Computed values

| formula | system | method | remark | (+1/0) charge transition level above the VBM of Si₀.₇₅Ge₀.₂₅ [eV] |
|---|---|---|---|---|
| a Ge vacancy near the interface of SiO2 on Si0.75Ge0.25(110) strained to Si | 2.8 Å into the Si0.75Ge0.25 from interface 1, at a site bonded to 4 Si | r²SCAN | one site in one model; one charge is only metastable; a nearby site is lower; a lower state of another sort isn't counted; includes a wider rearrangement of the stack; not converged with the cell's size; the same calculation in HSE06 missed its lab check | -0.55 |